| formula | symmetry | theory | result |
|---|---|---|---|
| MnCoAlB2 | Amm2 | DFT-r2SCAN | theoretical band-gap energy 0.00 eV |
| Zr6CoPt2 | Amm2 | DFT-r2SCAN | plasma energy 2.60 eV; root mean square (RMS) electron velocity on the Fermi surface 2.35 ×10⁵ m/s; product of electrical resistivity ρ and carrier mean free path λ 19.1 ×10⁻¹⁶ Ω m²; lowest plasma frequency ωp 1.80 eV; Drude plasma energy (maximum over directions) 3.68 eV; resistivity scaling figure of merit ρλ for the best axis 10.4 ×10⁻¹⁶ Ω m² |